Computed values

Mn5Ge3 (manganese germanide) in I4/mcm by r²SCAN -> crystallographic density D_x 6.93 g/cm³, E_hull (compound itself excluded from the hull) 20 meV per atom, cohesive energy (E_coh) 3.64 eV per atom, electronic density of states at the Fermi level N(E_F) 0.43 per eV per atom
intermetallic Tc2Pt7 in C2/m by r²SCAN -> crystallographic density D_x 19.22 g/cm³, cohesive energy (E_coh) 5.94 eV per atom, electronic density of states at the Fermi level N(E_F) 0.997 per eV per atom
Bi3TiF13 in P63/mcm by r²SCAN -> crystallographic density D_x 5.84 g/cm³, E_hull (compound itself excluded from the hull) 53 meV per atom, cohesive energy (E_coh) 4.22 eV per atom
AgPO3 in P2_1/c by r²SCAN -> crystallographic density D_x 4.69 g/cm³, E_hull (compound itself excluded from the hull) 16 meV per atom, cohesive energy (E_coh) 4.65 eV per atom
TiVO4(OH) in P-1 by r²SCAN+U+rVV10 -> crystallographic density D_x 4.00 g/cm³, E_hull (compound itself excluded from the hull) 37 meV per atom
CaO (calcium oxide) by r²SCAN -> crystallographic density D_x 3.38 g/cm³, E_hull (compound itself excluded from the hull) -965 meV per atom, cohesive energy (E_coh) 5.68 eV per atom [experimental value: density = 3.32 g/cm³ (293 K, approximate), cohesive energy = 5.503 eV per atom (standard enthalpy of atomisation)]
Ir2BeSi (iridium beryllium silicide) in P2_1 by r²SCAN -> crystallographic density D_x 14.11 g/cm³, E_hull (compound itself excluded from the hull) 145 meV per atom, cohesive energy (E_coh) 6.28 eV per atom, electronic density of states at the Fermi level N(E_F) 0.27 per eV per atom
Rb2Zn2SbAs in Pmmn by r²SCAN+rVV10 -> crystallographic density D_x 4.54 g/cm³, E_hull (compound itself excluded from the hull) 10 meV per atom, cohesive energy (E_coh) 2.32 eV per atom
Ca23SnW7PoO48 in P-1 by r²SCAN -> crystallographic density D_x 5.29 g/cm³, E_hull (compound itself excluded from the hull) 30 meV per atom, cohesive energy (E_coh) 6.00 eV per atom
HfTi2Mo3C6 in R3m by r²SCAN -> crystallographic density D_x 8.35 g/cm³, E_hull (compound itself excluded from the hull) 35 meV per atom, cohesive energy (E_coh) 7.12 eV per atom, electronic density of states at the Fermi level N(E_F) 0.15 per eV per atom
Ca4Al6O13 (calcium aluminum oxide) in I-43m by GGA-PBEsol -> crystallographic density D_x 2.60 g/cm³, E_hull (compound itself excluded from the hull) 62 meV per atom [experimental value: density = 2.5 g/cm³ (sodalite type, single crystal, directly measured density)]
intermetallic ScNbFeAl3 in R3m by r²SCAN -> crystallographic density D_x 4.71 g/cm³, E_hull (compound itself excluded from the hull) 57 meV per atom, cohesive energy (E_coh) 4.69 eV per atom, electronic density of states at the Fermi level N(E_F) 0.54 per eV per atom
KBeAlTe3 (potassium beryllium aluminum telluride) in C2/c by r²SCAN+rVV10 -> crystallographic density D_x 4.14 g/cm³, E_hull (compound itself excluded from the hull) 23 meV per atom, cohesive energy (E_coh) 3.44 eV per atom
Ca3C18F2 in P-62m by r²SCAN+rVV10 -> crystallographic density D_x 2.61 g/cm³, E_hull (compound itself excluded from the hull) 75 meV per atom, cohesive energy (E_coh) 6.95 eV per atom, electronic density of states at the Fermi level N(E_F) 0.25 per eV per atom
AgBiCu15Ga8Al7Te32 in P-4 by HSEsol -> crystallographic density D_x 5.80 g/cm³, E_hull (compound itself excluded from the hull) 17 meV per atom
MgCd2Se2S in Cmc2_1 by r²SCAN+rVV10 -> crystallographic density D_x 4.61 g/cm³, E_hull (compound itself excluded from the hull) 42 meV per atom, cohesive energy (E_coh) 3.17 eV per atom
Rb2PdTe2 (rubidium palladium telluride) in Immm by r²SCAN+rVV10 -> crystallographic density D_x 5.10 g/cm³, E_hull (compound itself excluded from the hull) -31 meV per atom, cohesive energy (E_coh) 3.14 eV per atom
Nb4Al2C3 (niobium aluminum carbide) in P6_3/mmc by r²SCAN -> crystallographic density D_x 6.12 g/cm³, E_hull (compound itself excluded from the hull) 73 meV per atom, cohesive energy (E_coh) 6.75 eV per atom, electronic density of states at the Fermi level N(E_F) 0.18 per eV per atom
EuAg8Hg15B8Se32 in P-4 by r²SCAN+rVV10 -> crystallographic density D_x 7.20 g/cm³, E_hull (compound itself excluded from the hull) 63 meV per atom, cohesive energy (E_coh) 2.96 eV per atom, electronic density of states at the Fermi level N(E_F) 0.08 per eV per atom
Re2Si3 (rhenium silicide) in I4/mmm by r²SCAN -> crystallographic density D_x 11.71 g/cm³, cohesive energy (E_coh) 6.14 eV per atom, electronic density of states at the Fermi level N(E_F) 0.163 per eV per atom
Gd3Lu4ScH8O8 in P-4m2 by r²SCAN -> crystallographic density D_x 8.00 g/cm³, E_hull (compound itself excluded from the hull) 26 meV per atom, cohesive energy (E_coh) 5.54 eV per atom
SnMoO4F2 in P-1 by r²SCAN+rVV10 -> crystallographic density D_x 5.05 g/cm³, E_hull (compound itself excluded from the hull) 26 meV per atom, cohesive energy (E_coh) 5.03 eV per atom
Li2B3C2N in Cmcm by r²SCAN -> crystallographic density D_x 2.12 g/cm³, E_hull (compound itself excluded from the hull) 62 meV per atom, cohesive energy (E_coh) 5.84 eV per atom
TiRuCl6 in Fdd2 by r²SCAN+U -> crystallographic density D_x 3.41 g/cm³, E_hull (compound itself excluded from the hull) 21 meV per atom